We ran rev-vdW-DF2 on the band of the symmetric C-H stretch of CH3 bonded to C (mixed with the antisymmetric C-H stretch of CH2 bonded to C and N; 3 modes per cell) at the reacting site after the step O-H* + Hf(NEtMe)4 → O-Hf(NEtMe)3* + HNEtMe on α-cristobalite SiO$_{2}$(101) surface with 4.9 single silanol groups per nm² (slab model with a cell area of 1.6 nm²) (remark: such values missed their lab check in r2SCAN+rVV10; the product may have lower forms) and found that its ω$_{harm}$ (intensity-weighted mean) is 2936 1/cm.
When a Ba–S defect pair ($\mathrm{Ba_{Hf}}$–$\mathrm{S_{O}}$) in monoclinic hafnium oxide (charge +1, spin 1/2, on the O site with 3 Hf at a mean 2.08 Å, about C1 symmetry, nucleus: Hf with 7 O at 2.09 to 2.27 Å and 1 S at 2.54 Å, 2.54 Å from the atom with the most spin) is calculated with r2SCAN on HSE06 geometries (remark: this charge is never the stable one), the spin-up minus spin-down electron count in the atom's Voronoi cell is -0.001 electrons.
We ran ωB97X-D3(BJ) on the gas-phase ligand exchange Rh(CH2CHCH2)(CO)2 + In(CH3)3 → Rh(CH3)(CO)2 + In(CH2CHCH2)(CH3)2 and found that its d(Rh-C) for the reacting bond of reactant 1 is 2.17 angstrom, its BO_Mayer(Rh–C) of the reacting bond in reactant 1 is 1.51, its Hirshfeld stockholder charge of the first reactant's rhodium atom is 0.16 e, its second reactant's reacting In–C bond length is 2.15 angstrom, its Mayer bond order of the reacting In-C bond in the second reactant is 1.03 and its Hirshfeld charge of the indium atom in the second reactant is 0.60 e.
We ran PBEsol ΔSCF on r2SCAN+rVV10 geometries on a surface Si atom (bonded to Si and 4 Ti, and to Ti of the adsorbate; level with the adsorbate-free surface's top heavy atom; one of 2 alike) beside intact adsorbed Ti(NMe2)4 on bare C54-phase TiSi$_{2}$(001) (θ = 0.64 nm⁻²) (remark: its lab check passed, but had no case like this; the thin slab distorts; the surface is metastable, as it has a lower form; partly dissociated, with a bond stretched by over 18%) and found that its Si 2p3/2 binding energy (referenced to the Fermi level, calibrated to one measured line) is 99.20 eV and its ΔBE(Si 2p3/2) vs. the substrate peak is 0.04 eV.
When V_O near the interfaces of a HfO$_{2}$/SiO$_{2}$ bilayer on Si(001) (0.8 Å into the amorphous SiO2 from interface 3, the second interface of SiO2 with HfO2, at a site bonded to 2 Hf + 1 Si, Fermi level at the VBM of Si, against O2 molecules) is calculated with r2SCAN meta-GGA (remark: one site in one model; not converged with the cell's size; not checked against measurements), the formation energy of the defect with charge q = +2 is 6.32 eV.
When an O vacancy in an m-HfO$_{2}$(010) stack contacted on both sides by Mo(110) electrodes (interface #2, 6.6 Å from the electrode's outermost atomic layer, in the monoclinic phase of HfO$_{2}$, CN = 4 (Hf), 9.4×10¹³/cm²) is calculated with HSE06 hybrid DFT (remark: one site in one model; only metastable here), the charge state adopted at the electrode's Fermi energy is 0.00 e, the number of electrons the electrode gains from the defect, from Bader analysis is 0.01 and the shortest Hf-Hf distance across the vacancy is 3.35 angstrom.
We ran G0W0@ωB97X-D3(BJ)//ωB97X-D3(BJ) on gaseous W(C6H6)2 (name: bis(benzene)tungsten) (remark: not checked against measurements) and found that its IE of occupied level 13, numbered from the top with degenerate levels merged is 19.5 eV, its IE of occupied level 14, numbered from the top with degenerate levels merged is 23.5 eV, its IE of occupied level 15, numbered from the top with degenerate levels merged is 25.9 eV and its IE of occupied level 16, numbered from the top with degenerate levels merged is 26.5 eV.
When an ordered monolayer of the thiol C11H24OS (R-SH → RS* + H*, R = 11-hydroxyundecyl, H* on a surface anion) on pristine (110) surface of rutile SnO$_{2}$ (2.33 × 10¹⁴ molecules/cm², 1 per cell) is calculated with optB88-vdW on rev-vdW-DF2 geometries (remark: not checked against measurements; sensitive to the slab's thickness), the average reaction energy per adsorbate (uncoated surface and gas as reference, negative = favourable) is -3.26 eV.
We ran RPBE on r2SCAN geometries on Au migration by the vacancy mechanism in NbSi2 (P6222) (on Si's site, paired with a vacancy of Si) (remark: not checked against measurements) and found that its E$_{b}$(solute–vacancy), with E$_{b}$ > 0 for attraction is 0.21 eV.
When a neutral In atom on Si's site in clean arsenic-terminated silicon (001) surface, 2×1 (2.36 nm² simulation cell) is calculated with RPBE//r2SCAN+rVV10 (remark: r2SCAN+rVV10 missed its lab check; includes a rearrangement of the surface), the E$_{seg}$(9→3), site below a dimer row, negative = favourable is 0.27 eV.
When an In atom (bonded to 6 O; 2.78 Å from the defect) at interstitial H (charge -1; as H on metal; nearest metals Ga at 1.6 Å, Zn at 2.1 Å, In at 2.8 Å, Zn at 3.0 Å and Zn at 3.2 Å) in amorphous mixed oxide of indium, gallium and zinc in the atomic proportions 1:2:1 is calculated with HSE06 on r2SCAN geometries (remark: such values missed their lab check, which had only other elements; a learned potential made the glass; usually not the lowest form at this charge; the sign means little, as η is near 1), the quadrupole coupling constant C_Q of ¹¹⁵In is -110 MHz.
We ran r2SCAN meta-GGA on a C–C defect pair ($\mathrm{C_{Si}}$–$\mathrm{C_{Si}}$) in diamond cubic silicon (No. 227) (spin-polarized, total moment 0 μB at charge state 0 and 1 μB at charge state -1) (remark: the spin is unsure; may be a broken-symmetry spin state; the pair isn't bound at some charges; this method missed its lab check) and found that its trap level E$_{t}$ − E$_{v}$ (0/−) is 0.33 eV and its trap depth E$_{c}$ − E$_{t}$ (0/−) is 0.44 eV.
We ran ωB97M-V/SMD//B3LYP-D4 on the Al–O scission reaction between HF and a water-solvated aluminum silicate cluster (Al(OH)$_{2}$(H$_{2}$O)-OSi(OH)$_{3}$) (3 extra explicit H2O, [etchant] = 1 M, incoming ligand coordinates to the metal first) (remark: this method missed its lab check; the change with temperature is unreliable; the metal has fewer neighbors than in many solids, so may react far more easily than its film; the metal may hold too few waters; ωB97M-V's barriers on metals are below measured ones; forms with a further bridge, which can be much lower, were left out) and found that its lg(k/s⁻¹) per bond from Eyring theory at 80 °C and c(etchant) = 1 mol/L is 6.1.
We ran BEEF-vdW on rev-vdW-DF2 geometries on an ordered monolayer of the thiol C6H6S (R-SH → RS* + ½ H2, R = phenyl) on bare θ-TaN(0001), ending in Ta (remark: not checked against measurements; the uncoated surface has a lower, rebuilt form; a small difference, which magnifies errors; at one density or more, a ring has leant over, and binds through its carbons) and found that its ΔE per added molecule (3.36 → 3.84 molecules/nm², ΔE < 0 favorable) is -2.5 eV and its ΔE per added molecule (3.84 → 4.48 molecules/nm², ΔE < 0 favorable) is 0.4 eV.
We ran r2SCAN meta-GGA on TiAl3 (I4/mmm) (D022 structure, in shear on (010) along [100], other stresses relaxed) and found that its min. phonon freq. (21% shear strain, small-supercell q-points, excl. Γ acoustic modes, imaginary if < 0) is 2.30 THz.
When SiH3 adsorbed on Ru/Si-terminated CsCl-type RuSi(110) precovered with 8.2 CH3 per nm² (periodic surface cell of 0.97 square nanometres) is calculated with optB88-vdW//rev-vdW-DF2 (remark: the same calculation in rev-vdW-DF2 missed its lab check on clean surfaces; the surface itself rearranges; the layer rearranges into a higher form than its reference, and a lower one may exist), the E$_{f}$ (vs. SiH$_{4}$(g), H$_{2}$(g)) is -0.42 eV and the adsorption energy difference from the bare surface (positive if weaker) is 0.78 eV.
When an individual molybdenum adatom on a two-monolayer pseudomorphic zinc film on Cu(100) is calculated with r2SCAN+rVV10 (remark: this method missed its lab check on metal adatoms; a lower site may have been missed; the adatom is metastable, as it's lower once it enters or rearranges the surface; the adatom is partly embedded, or the surface buckles under it; probably depends on the cell's size; functionals disagree on its spin; the added element's arrangement is assumed), the atomic adsorption energy with respect to the isolated atom (negative means binding) is -2.861 eV.
We ran rev-vdW-DF2//r2SCAN+rVV10 on the ligand transfer F* + HCl → Cl* + HF, which hands Cl to a top Hf atom (originally bonded to 6 F) on HfF$_{4}$($\bar{1}$11) surface (in-plane supercell area: 1.78 nm2) (remark: not checked against measurements) and found that its ΔE$_{min}$ of the bound states found relative to the separated reactants is -0.41 eV and its ΔE (most strongly bound state found → separated products) is 0.64 eV.
When P hopping between interstitial positions in zirconium nitride (No. 225) (ground state P on a N site with the N atom pushed out, 1 bar P2, dilute limit, no compound formation) is calculated with r2SCAN+rVV10 + harmonic transition-state theory on rescaled r2SCAN geometries and vibrations (remark: not checked against measurements; the small cell strains the saddle, raising its energy), the log₁₀[Φ/(atoms m⁻¹ s⁻¹)] at 100 °C is -84.8, the log₁₀[Φ/(atoms m⁻¹ s⁻¹)] at 400 °C is -39.0 and the log₁₀[Φ/(atoms m⁻¹ s⁻¹)] at 800 °C is -17.7.
When an H atom (neighbours In at 1.75 Å (which has 4 O), In at 2.19 Å (3 O); nearest O at 2.45 and 2.54 Å) at an O vacancy holding one H (charge -1; as H on metal; the missing O was bonded to 4 In; nearest metals In at 1.6 Å, In at 2.0 Å, In at 2.3 Å, In at 2.7 Å and In at 3.8 Å) in amorphous mixed oxide of indium, gallium and zinc in the atomic proportions 4:1:1 is calculated with LAK on r2SCAN geometries (remark: such values missed their lab check, which had only other elements; a learned potential made the glass; it may ionize in a larger cell; metals trap two of the electrons, and in HSE06 such forms are almost never as stable as charge +1), the NQCC C_Q for ²H is 0.065 MHz and the electric-field-gradient (EFG) asymmetry η is 0.17.
When an O atom (neighbours Ga at 1.85 Å (which has 4 O), In at 2.09 Å (5 O), In at 2.17 Å (5 O); 2.74 Å from the defect) at an O vacancy with one H 3.4 Å away (charge -1; as H on metal; the missing O was bonded to 2 In, 1 Ga and 1 Zn; the metals nearest to the vacant site are In at 1.5 Å, In at 1.8 Å, In at 2.6 Å, In at 2.8 Å and Ga at 3.4 Å) in amorphous mixed oxide of indium, gallium and zinc in the atomic proportions 2:3:1 is calculated with LAK on r2SCAN geometries (remark: such values missed their lab check; a learned potential made the glass; metals trap two of the electrons, and in HSE06 such forms are almost never as stable as charge +1), the C_Q (e²qQ/h) of ¹⁷O is 5.41 MHz and the electric-field-gradient (EFG) asymmetry η is 0.28.
When an O-for-N substitution in w-aluminum nitride (spin-polarized, total moment 1 μB at charge state 0 and 0 μB at charge state -1) is calculated with DD-r2SCAN (remark: one charge is never the lowest (negative U); such values missed their lab check), the Franck–Condon relaxation energy in charge state 0 after a vertical transition from charge state -1 is 1.56 eV and the Franck–Condon relaxation energy in charge state -1 after a vertical transition from charge state 0 is 1.44 eV.
We ran PW6B95-D3(BJ)//ωB97X-D3(BJ) on the reactant complex of the gas-phase ligand exchange NiCp(NO) + Al(CH3)3 → Ni(CH3)(NO) + Al(CH3)2Cp (spin-zero state) (remark: not checked against measurements; spin-contaminated) and found that its ΔH(298 K) relative to separated reactants is -24.5 kJ mol⁻¹.
We ran r2SCAN on PBEsol geometries on randomly placed Ge atoms on Al sites in NiAl (Pm-3m) (25.0 per 100 lattice sites, or 50% of the Al sites) and found that its g(E$_{F}$), electronic density of states per atom at the Fermi level is 0.31 states/(eV atom).
We ran HSE06-D3(BJ)//r2SCAN+rVV10 on the reaction La* + 3 Cl* + H(Me2amd)(g) → La vacancy + LaCl2(Me2amd)(g) + HCl(g) (Me2amd = N,N'-dimethylacetamidinate) at a top La atom (originally bonded to 8 Cl) on LaCl$_{3}$(10$\bar{1}$0) surface (in-plane supercell area: 1.96 nm2) (remark: r2SCAN+rVV10 missed its lab check on which materials etch) and found that its ΔE$_{overall}$ per atom removed is 5.22 eV.
When Ge–O bond cleavage in Ge(OH)-OGeOH (a cluster model of GeO) by F⁻ in aqueous solution (3 added explicit waters, c(etchant) = 1 mol/L, along the associative path) is calculated with r2SCAN-D4/SMD//B3LYP-D4 (remark: this method missed its lab check), the ΔG$_{RC}$ relative to isolated reactants (T = 25 °C) is 15.5 kJ mol⁻¹, the Gibbs energy change from the separated reactants to the first intermediate (adduct) at 25 °C is -5.4 kJ mol⁻¹, the free energy of the second transition state (2 hydrogen transfers) with respect to the isolated reactants at 25 °C is 2.5 kJ mol⁻¹, the Gibbs energy ΔG of the 2nd intermediate (addition complex) relative to the infinitely separated reactants at 25 °C is -2.0 kJ mol⁻¹, the G(TS3, 2 H transfers) − ΣG(isolated reactants) at 25 °C is -1.1 kJ mol⁻¹ and the ΔG(separated reactants → adduct IM3) at 25 °C is -8.1 kJ mol⁻¹.
When diffusion of the pair of substitutional B and a vacancy on Si sites along the (112)[1-10] symmetric tilt grain boundary in C11b MoSi2 is calculated with GGA-PBEsol (remark: not checked against measurements), the energy barrier to migration along [1$\bar{1}$0] is 2.26 eV, the energy barrier to migration along [11$\bar{1}$] is 2.53 eV, the lowest-direction migration energy relative to bulk is 1.64 eV and the migration barrier in the easiest direction minus the bulk's, plus the segregation energy is -1.59 eV.
When a Cl atom (bonded to 3 Mo of the surface) of the adsorbed product of the step MoO2Cl2 → MoO2Cl* + Cl* on Mo(110)-(2×1)-O (θ = 1/2, 3-fold hollow sites) (θ = 0.89 nm⁻²) is calculated with RPBE ΔSCF on r2SCAN+rVV10 geometries (remark: not checked against measurements; the product may have lower forms), the Cl 2p3/2 binding energy shift relative to Cl bonded to Mo in gas-phase MoO$_{2}$Cl$_{2}$ (work function of the adsorbate-free surface added) is -2.62 eV.
We ran GGA-PBEsol on polar orthorhombic HfO$_{2}$ (No. 29) with La on 12.5% of cation sites, filling adjacent cation planes perpendicular to the b axis one after another, and compensating vacancies on 3.12% of O sites (mechanically free Hf$_{28}$La$_{4}$O$_{62}$ cell, single-domain switching by way of Pbcm, oxygen traversing the cation layers) (remark: not checked against measurements; includes an atom's hop to another site) and found that its polarization switching barrier is 134.6 meV per formula unit, its ΔE between final and initial polarization states, E$_{final}$ − E$_{initial}$, with dopants kept on their original sites is 14.3 meV per formula unit and its P$_{sp}$ (half the switching charge along c) is 65.5 μC cm⁻².
When SiH2Cl2 adsorbed on Si-terminated PtSi(011) (axes b < a < c) precovered with 4.4 PF3 per nm² (1.58 nm² cell) is calculated with RPBE//rev-vdW-DF2 (remark: the same calculation in rev-vdW-DF2 missed its lab check on clean surfaces; the layer has a lower arrangement that the search missed; the search may have missed a lower arrangement of the layer), the ΔE$_{ads}$ (negative for stable adsorption) is 0.10 eV and the adsorption energy difference from the bare surface (positive if weaker) is -0.13 eV.
When an ordered monolayer of the carboxylic acid C12H24O3 (R-COOH → RCOO* + ½ H2, R = 11-hydroxyundecyl) on adsorbate-free RuAl(110) (3.19 × 10¹⁴ molecules/cm², 2 per cell) is calculated with rev-vdW-DF2 (remark: not checked against measurements; r2SCAN+rVV10's magnetism here may be an artefact), the average reaction energy per adsorbate (uncoated surface and gas as reference, negative = favourable) is -2.17 eV, the area-normalized reaction energy with respect to the uncoated substrate and the vapor (negative values favorable) is -6.9 eV/nm² and the φ (uncoated substrate) is 4.95 eV.
When a short-circuited oxide capacitor of tetragonal PbTiO$_{3}$ (001) (P4mm) on SrRuO$_{3}$(001) and under SrVO$_{3}$(001), both electrodes with SrO termination (17 cation planes thick, ending in TiO2, cubic perovskite SrRuO3 and cubic perovskite SrVO3 strained to fit the film, abrupt single-domain model, polarized away from the top interface, planes counted from the interface that the polarization points away from) is calculated with r2SCAN+rVV10 (remark: not checked against measurements), the layer-resolved out-of-plane cation–anion polar shift (cation layer 1) is 0.27 angstrom, the layer-resolved out-of-plane cation–anion polar shift (cation layer 2) is 0.26 angstrom, the layer-resolved out-of-plane cation–anion polar shift (cation layer 3) is 0.23 angstrom, the layer-resolved out-of-plane cation–anion polar shift (cation layer 4) is 0.27 angstrom, the layer-resolved out-of-plane cation–anion polar shift (cation layer 5) is 0.23 angstrom and the layer-resolved out-of-plane cation–anion polar shift (cation layer 6) is 0.27 angstrom.